Calculated properties

Q: What does PBEsol on HSE06 geometries give for a carbon–gallium defect pair (CO–GaSi) in low quartz (silicon dioxide) (spin-1/2 center with charge 0 and roughly C1 symmetry)?
A: The total net spin on carbon atoms is 0.71 electrons, the total net spin on gallium atoms is 0.01 electrons, the total net spin on oxygen atoms is 0.23 electrons and the total net spin on silicon atoms is 0.05 electrons.

Task: estimate the r²SCAN+rVV10//rev-vdW-DF2 result for surface decomposition of RuCl<sub>2</sub>* to RuCl* + Cl* on the Al termination of RuAl(100) (remark: the same calculation in rev-vdW-DF2 missed its lab check).
Answer: activation energy from the adsorbed reactant 0.48 eV

Task: estimate the optB88-vdW//rev-vdW-DF2 result for the reaction CuCl* → Cu* + Cl* on Al-terminated θ-CuAl2(001) precovered with 6.8 CH3 per nm² (lateral cell area: 1.46 nm²) (remark: the same calculation in rev-vdW-DF2 missed its lab check on clean surfaces' barriers; the surface itself rearranges; the layer rearranges into a higher form than its reference, and a lower one may exist; an adsorbed atom has sunk below the surface; the saddle has no imaginary mode on a rigid slab).
Answer: E<sub>a</sub>,rev (from separately adsorbed products) 0.98 eV

Q: What does LAK on r²SCAN geometries give for an O atom (bonded to 1 In, 1 Ga and 2 Zn; 3.34 Å from the defect) at an O vacancy (charge +2; the missing O was bonded to 2 In and 1 Ga; nearest metals Ga at 2.4 Å, In at 2.5 Å, In at 2.5 Å, Ga at 3.0 Å and Zn at 3.1 Å) in amorphous InGaZnO<sub>4</sub> (a-InGaZnO<sub>4</sub>) (remark: such values missed their lab check; a learned potential made the glass)?
A: The nuclear quadrupole coupling constant C_Q of ¹⁷O is -1.83 MHz.

Q: What does r²SCAN give for Cu at the coincidence interface of Ir(111) with Ta-terminated WC-type TaN(0001) (most stable site, one solute atom per 1.02 nm², matched at 16:13 surface cells, rotated by 13.9°, TaN strained by 2.7% and 2.7%) (remark: an idealized interface, with no sites tried inside the TaN)?
A: The minimum Cu-Ir distance from the solute is 2.66 Å, the Cu solute charge from Bader analysis is 0.38 e, the Hirshfeld spin moment of the Cu solute is 0.00 Bohr magnetons and the volume of the Voronoi polyhedron around the Cu solute is 14.5 Å3.

Task: estimate the RPBE//rev-vdW-DF2 result for the surface reaction CCN_ads → CN_ads + C<sub>ads</sub> over Rh(111).
Answer: activation energy from the adsorbed reactant 1.50 eV

Task: estimate the PW6B95-D3(BJ)//ωB97X-D3(BJ) result for the exchange reaction MoI<sub>4</sub>(g) + Al(CH<sub>3</sub>)<sub>2</sub>Cl(g) → MoClI<sub>3</sub>(g) + Al(CH<sub>3</sub>)<sub>2</sub>I(g) (remark: not checked against measurements).
Answer: 298 K reaction enthalpy 24.4 kJ/mol

Q: What does LAK on r²SCAN geometries give for an O atom (bonded to 2 Ga and 2 Zn; 3.23 Å from the defect) at interstitial H (charge +1; as a hydroxyl; nearest metals Zn at 2.4 Å, Zn at 2.5 Å, Zn at 2.7 Å, Ga at 2.9 Å and In at 2.9 Å) in amorphous In-Ga-Zn oxide (In:Ga:Zn = 1:3:6) (remark: such values missed their lab check; a learned potential made the glass)?
A: The nuclear quadrupole coupling constant C_Q of ¹⁷O is 2.58 MHz.

Q: What does RPBE give for a single Ir adatom on Mo(110)-(2×1)-O with 0.5 ML of O in threefold hollow sites (remark: the same calculation in r2SCAN+rVV10 missed its lab check on barriers; the adatom is metastable, as it's lower once it enters or rearranges the surface)?
A: The hopping diffusion barrier E<sub>hop</sub> along the lowest-barrier direction is 0.959 eV and the adatom migration barrier for hopping in the second most favourable direction is 1.541 eV.

Q: What does LDA on rescaled PBEsol geometries give for the step edge parallel to [1-12] between (110) terraces of cubic copper (Cu) (Fm-3m, No. 225) (no reconstruction, monolayer-high) (remark: the same calculation in r2SCAN+rVV10 missed its lab check; not converged with the slab's thickness or the k-mesh; sensitive to numerical error, as the lowest step costs so little)?
A: The step energy per unit length normalized to that of the step along [1-10] is 17.1.

Q: What does rev-vdW-DF2 give for the surface reaction SiHCl<sub>3</sub>* → SiHCl<sub>2</sub>* + Cl* on the Si-terminated PtSi(011) surface (axes b < a < c) (remark: not checked against measurements)?
A: The ΔE of reaction with adsorbates at infinite separation is -1.38 eV.

Task: estimate the r²SCAN result for a substitutional chlorine impurity (Cl_O) in amorphous In-Ga-Zn-O of composition In:Ga:Zn = 4:2:3 (at the oxygen site whose three bonds to indium measured 2.07, 2.10 and 2.17 Å before defect formation) (remark: a learned potential made the glass; not checked against measurements; one site in one model; the ion has left its site, so it's more like an interstitial near a neutral vacancy; in a larger cell the conduction band may take its electrons).
Answer: E<sub>c</sub> − ε(1+/1−) -0.93 eV

Q: What does B3LYP-D4/C-PCM with 12 explicit outer waters give for aqueous C2H4NO2⁻ (singlet, protonated at amide N; ligand, in any protonation state: acetohydroxamate)?
A: The mean number of H-bonds donated by the solute to the outer waters is 0.7 and the average number of hydrogen bonds accepted from outer-sphere water molecules is 5.7.

Q: What does r²SCAN give for bulk SiGe (F-43m) in which 1.56% of the germanium sites are occupied by gallium (impurity density 3.7×10²⁰ cm⁻³) (neutral dopants arranged periodically in an ordered alloy, fixed undoped r2SCAN cell, without spin-orbit interaction) (remark: the same calculation in HSE06 missed its lab check)?
A: The optical mass m<sub>opt</sub> of the pristine host in the rigid-band approximation (RBA) at equivalent hole doping is 0.298 m₀ and the unscreened free-carrier plasma energy from rigid emptying of the undoped host's valence bands to the same hole concentration is 1.30 eV.

Task: estimate the r²SCAN+rVV10//rev-vdW-DF2 result for the bond-scission step SiI<sub>2</sub>N(C(CH<sub>3</sub>)(NCH(CH<sub>3</sub>)<sub>2</sub>))(CH(CH<sub>3</sub>)<sub>2</sub>)(ad) → I(ad) + SiIN(C(CH<sub>3</sub>)(NCH(CH<sub>3</sub>)<sub>2</sub>))(CH(CH<sub>3</sub>)<sub>2</sub>)(ad) on the Si-terminated (111) facet of CoSi<sub>2</sub> (remark: not checked against measurements).
Answer: ΔE of reaction with adsorbates at infinite separation -0.78 eV

Q: What does r²SCAN-D4//ωB97X-D3(BJ) give for the polar dissociation of an isolated Mo(CO)2(PH3) molecule to Mo(CO)2⁻ and PH3⁺ by electron impact (remark: not checked against measurements)?
A: The reaction threshold energy from thermochemistry at 0 K is 10.22 eV.

Q: What does r²SCAN give for the N_O defect in a-In-Zn-O (In/Zn = 1/1) (at the oxygen site whose three bonds to indium measured 2.08, 2.12 and 2.15 Å before defect formation) (remark: a learned potential made the glass; not checked against measurements, and a related check on crystals missed; the RPA puts such levels lower in energy; one site in one model; may include the glass's own relaxation; includes a lasting rearrangement of the glass)?
A: The E<sub>c</sub> − ε(1+/1−) is 0.65 eV.

Task: estimate the HSE result for a magnesium–vacancy defect pair (MgAl–VAl) in theta-aluminum oxide (at the global minimum of its migration energy profile) (remark: a rival form or path lies close; the pair may not be bound; not checked against measurements).
Answer: charge-state -4 relaxation volume, Fermi level pinned to the valence band edge 5.1 Å3 and trace of the relaxation volume tensor for q = -4, E<sub>F</sub> at the CBM -24.0 Å3

Task: estimate the PBE0-D3(BJ)//ωB97X-D3(BJ) result for gaseous MnBr(CO)5 (name: bromopentacarbonylmanganese) (remark: not checked against measurements; the double hybrid and the other functionals disagree; a ground state's spin is unsure).
Answer: adiabatic ionization energy (AIE) 8.49 eV

Task: estimate the LAK on r²SCAN+rVV10 geometries result for 2H-WSe<sub>2</sub>:N (P63/mmc, 6.25% Se-site substitution, [N] = 2.0×10²¹ cm⁻³) (layered bulk, neutral dopants in a periodic supercell, undoped r2SCAN+rVV10 lattice parameters, without SOC) (remark: not checked against measurements; its carriers are neither clearly free nor bound).
Answer: shift with doping of the lowest-lying state of the split conduction band minimum (CBM) 0.098 eV, unfolded spectral weight of the lowest component of the split conduction band minimum 44 %, doping-induced shift of the second-lowest level of the split conduction band edge 0.272 eV, spectral weight of the second-lowest CBM-derived level 20 %, energy shift upon doping of the third-lowest level of the split conduction band minimum 0.353 eV and spectral weight of the third-lowest level into which the conduction band edge splits 14 %

Task: estimate the r²SCAN result for Al-site P at the [1-10] symmetric tilt Σ3 (112) grain boundary in CsCl-type RhAl (replacing Al at the most open boundary site, coverage of one solute atom per 0.87 nm²) (remark: not checked against measurements).
Answer: E<sub>seg</sub> relative to a substitutional site in bulk RhAl (negative if bound) -0.58 eV

Q: What does scalar-relativistic LDA give for an isolated neutral Ag–Cs atom pair (lowest electronic state found, relative to the separated-atom limit) (remark: not checked against measurements)?
A: The interaction potential at an internuclear distance of 2.4 Å is -1.125 eV and the interaction potential at an internuclear distance of 2.6 Å is -1.718 eV.

Q: What does RPBE + dilute-defect thermodynamics give for monoclinic AlAu (P2<sub>1</sub>/m, No. 11) (off-stoichiometric, +0.2 at.% Al, cell angle beta = 92 deg) (remark: the same calculation in r2SCAN missed its lab check on diffusion in compounds)?
A: The sum of effective vacancy formation and migration energies for Al vacancy diffusion along b at 300 °C is 1.63 eV and the effective Arrhenius activation energy at 300 °C for interstitial diffusion of Au along [010], defect formation included is 2.38 eV.

Q: What does DD-PBE0 on HSE06 geometries give for an aluminum vacancy (VAl) in 2H-aluminum nitride (charge -2, spin 1/2, about Cs symmetry, nucleus: Al with 4 N at 1.80 to 1.93 Å, 4.98 Å from the atom with the most spin, mean of 2 alike) (remark: the isotropic part lacks core polarization)?
A: The ²⁷Al Fermi contact coupling A<sub>iso</sub> is -0.99 MHz and the axial part b of the aluminum-27 hyperfine interaction (A∥ = A<sub>iso</sub> + 2b) is 0.39 MHz.

Task: estimate the ωB97M-V/SMD//B3LYP-D4 result for the third intermediate in the aqueous cleavage of the Si-O bond of Si(OH)3-OH by HF with HCl (3 further explicit waters, etchant at 1 mol/L, its parts already together, associative path; at this point: adduct).
Answer: Wiberg bond order (WBO) of the silicon–oxygen bond to the leaving group 0.34, intrinsic atomic orbital (IAO) charge on the Si center 1.94 e, q<sub>IAO</sub>(leaving O) -0.71 e and Wiberg bond index of the newly formed Si–F bond 0.53

Task: estimate the rev-vdW-DF2 result for SiH<sub>2</sub>I<sub>2</sub> on Ir(111) with one fcc-hollow O per four surface Ir atoms in a (2×2) arrangement (undissociated, 0.98 molecules/nm²) (remark: not checked against measurements; at best metastable, as a reacted form is lower in r2SCAN+rVV10).
Answer: adsorption energy (negative if bound) -1.21 eV

Q: What does PBE0-D3(BJ)//ωB97X-D3(BJ) give for the gas-phase dissociative electron attachment e⁻ + AsCl2(OEt) → AsCl(OEt) + Cl⁻ (remark: not checked against measurements)?
A: The reaction threshold energy from thermochemistry at 0 K is -0.12 eV.

Task: estimate the r²SCAN-D4//ωB97X-D3(BJ) result for the dissociation of WCl<sub>3</sub>Br<sub>2</sub> into WCl<sub>3</sub>Br and Br in the gas phase (remark: not checked against measurements).
Answer: bond dissociation energy (BDE) at 0 K 2.27 eV

Task: estimate the ωB97M-V/C-PCM//B3LYP-D4 result for the aqueous SiF<sub>3</sub>-OSi(NH<sub>2</sub>)<sub>3</sub> + HF + H<sub>3</sub>O⁺ reaction (Si–O cleavage, silicon oxynitride cluster model) (with 3 extra water molecules treated explicitly, 1 mol L⁻¹ preassembled etchant, via an associative pathway) (remark: this method missed its lab check).
Answer: Gibbs energy ΔG of the fourth TS (silicon–oxygen bond cleavage and hydrogen transfer) relative to the separate reactants at 25 °C -31.2 kJ/mol and Gibbs energy ΔG of the post-reactive complex relative to the reactants at infinite separation (25 °C) -56.1 kJ/mol

Task: estimate the HSE result for an O vacancy in a stack of monoclinic HfO<sub>2</sub>(001) sandwiched between Ti<sub>3</sub>AlC(001) electrodes (3-fold Hf-coordinated site in m-HfO<sub>2</sub>, 4.9 Å from the electrode's outermost plane at interface 2, 7.5×10¹³ cm⁻²) (remark: one site in one model; includes a false magnetism of the electrode).
Answer: charge state of the defect when the electrode sets the Fermi level 0.00 e, defect-induced gain in Bader electrons of the electrode 0.01 and d<sub>min</sub>(Hf–Hf) across the vacancy 3.33 Å

Q: What does HSE06 + Boltzmann transport with a constant mean free path give for orthorhombic hafnium digermanide (HfGe<sub>2</sub>) (Cmcm, No. 63) (r²SCAN meta-GGA geometry, axes labelled b, a, c from longest to shortest) (remark: the same calculation in r2SCAN missed its lab check; so anisotropic that a polycrystal's value can lie far from the mean)?
A: The 1/(e·abs(mean R<sub>H</sub>)) at 295 K is 0.290 ×10²² cm⁻³ and the 295 K Hall mobility per nm of MFP is 9.63 cm² V⁻¹ s⁻¹.

Task: estimate the r²SCAN + SOC result for beta-tungsten monoboride (Cmcm, No. 63) (remark: not checked against measurements).
Answer: Sharvin conductance per unit area through the (111) plane 1.03 ×10¹⁵ S/m² and average Sharvin conductance per unit area over all plane orientations 1.02 ×10¹⁵ S/m²